Simulation summary

## V4Ru3Co (P4/mmm)
DFT-r2SCAN results
density of states within about 0.2 eV of the Fermi level: 0.954 states/eV per atom
spin polarisation near the Fermi level: 70.61 %
largest spin moment on one atom: 1.504 μB

## (010) Hf6CN5 surface (Cmmm), 20.4 Å thick
TASK results
density of states within about 0.2 eV of the Fermi level: 0.230 states/eV per atom

## (100) Pt2AuGa2 surface (P4/mbm), 14.8 Å thick
r2SCAN+D3(BJ)-ATM results
density of states within about 0.2 eV of the Fermi level: 0.246 states/eV per atom

## (11-20) TaRuGe surface (P-6m2), 4.3 Å thick
DFT-PBEsol results
remark: doubtful
density of states within about 0.2 eV of the Fermi level: 1.065 states/eV per atom

## Rb3NiO2, (100) surface slab, approximately 9 Å thick
DFT-PBEsol results
remark: doubtful
density of states within about 0.2 eV of the Fermi level: 1.004 states/eV per atom
spin polarisation near the Fermi level: -90.54 %

## Pd3AuSn (C2/c)
OFR2 results
density of states within about 0.2 eV of the Fermi level: 0.417 states/eV per atom

## La2FeCoCGe2 (Cm)
DFT (LDA) results
density of states within about 0.2 eV of the Fermi level: 0.653 states/eV per atom

## (110) TiNi2Sn surface (Fm-3m), 8.5 Å thick
N12 results
remark: doubtful
density of states within about 0.2 eV of the Fermi level: 0.922 states/eV per atom

## Y2CrMoCSi2 (Cm)
r2SCAN+rVV10 results
density of states within about 0.2 eV of the Fermi level: 0.303 states/eV per atom

## (100) Zr3TiN4 surface (I4/mmm), 6.7 Å thick
DFT (LDA) results
remark: doubtful
density of states within about 0.2 eV of the Fermi level: 0.399 states/eV per atom

## TiPt2Al, (110) surface slab, thickness of about 8 Å, with substitution of the outermost Al by Ga
DFT-PBEsol results
remark: doubtful
density of states within about 0.2 eV of the Fermi level: 0.787 states/eV per atom
largest spin moment on one atom: 0.649 μB

## (110) PtPd2Cu surface (Cmcm), 10.8 Å thick
DFT-PBEsol results
remark: doubtful
density of states within about 0.2 eV of the Fermi level: 1.421 states/eV per atom

## (100) La6CN2 surface (P-1), 10.7 Å thick
DFT-HSE06 results
density of states within about 0.2 eV of the Fermi level: 0.690 states/eV per atom

## (001) Y2FeC2 surface (C2/m), 22.5 Å thick
DFT-PBEsol results
density of states within about 0.2 eV of the Fermi level: 0.652 states/eV per atom
spin polarisation near the Fermi level: 11.92 %
largest spin moment on one atom: 0.618 μB

## BaLaBi (I4/mmm)
DFT-r2SCAN results
density of states within about 0.2 eV of the Fermi level: 1.091 states/eV per atom

## (10-10) Rh2Au3Zn4 surface (P-3m1), 3.7 Å thick
DFT-HSE06 results
remark: doubtful
density of states within about 0.2 eV of the Fermi level: 0.282 states/eV per atom

## Cu2PSe4 (I-42m)
DFT-PBEsol results
density of states within about 0.2 eV of the Fermi level: 0.759 states/eV per atom
shear modulus (Hill average): 13.73 GPa
Young's modulus (Hill average): 36.89 GPa
elastic constant C11: 45.40 GPa
elastic constant C12: 30.00 GPa
elastic constant C13: 39.01 GPa

## (100) layered perovskite Sr2RuO4 surface, 3.8 Å thick
DFT-HSE06 results
density of states within about 0.2 eV of the Fermi level: 0.217 states/eV per atom

## (110) RuNi2Cu2Al5 surface (P4/mmm), 4.2 Å thick
DFT-r2SCAN results
density of states within about 0.2 eV of the Fermi level: 0.571 states/eV per atom

## (11-20) CuGaSn surface (R-3m), 10.7 Å thick
r2SCAN+rVV10 results
remark: doubtful
density of states within about 0.2 eV of the Fermi level: 0.326 states/eV per atom

## (110) SrCaAuAl surface (Amm2), 10.9 Å thick
DFT (LDA) results
density of states within about 0.2 eV of the Fermi level: 0.797 states/eV per atom

## Ag2Sn (I4/mmm)
DFT-r2SCAN results
density of states within about 0.2 eV of the Fermi level: 0.323 states/eV per atom

## (100) HfCoSi surface (P4/nmm), 7.4 Å thick
r2SCAN+rVV10 results
density of states within about 0.2 eV of the Fermi level: 0.638 states/eV per atom

## (11-20) Mg6Pd2Zn surface (P-3m1), 9.2 Å thick
r2SCAN+SOC results
remark: doubtful
density of states within about 0.2 eV of the Fermi level: 0.354 states/eV per atom

## TiTe4 (P4/mcc)
mBEEF results
density of states within about 0.2 eV of the Fermi level: 0.246 states/eV per atom

## (101) V2Sn surface (I4/mmm), 6.1 Å thick
DFT-HSE06 results
density of states within about 0.2 eV of the Fermi level: 0.496 states/eV per atom

## (100) RhPt2Cu8 surface (C2/m), 12.7 Å thick
vdW-DF-C09 results
density of states within about 0.2 eV of the Fermi level: 0.505 states/eV per atom

## (10-10) Y3IrNi2Al3 surface (P-62m), 12.1 Å thick
DFT-HSE06 results
density of states within about 0.2 eV of the Fermi level: 0.615 states/eV per atom

## Ir4Rh (I4/m), (110) surface, 12.8 Å film
DFT-HSE06 results
density of states within about 0.2 eV of the Fermi level: 0.875 states/eV per atom

## Zr2CuSi4 (Cmcm), (001) surface, 9.2 Å film
EV93 results
density of states within about 0.2 eV of the Fermi level: 0.464 states/eV per atom

## Sc4ZrN5 (Immm)
HSE12s results
density of states within about 0.2 eV of the Fermi level: 0.124 states/eV per atom

## TiTa2NbMo4 (R-3m), (11-20) surface, 9.0 Å film
DFT-HSE06 results
density of states within about 0.2 eV of the Fermi level: 0.661 states/eV per atom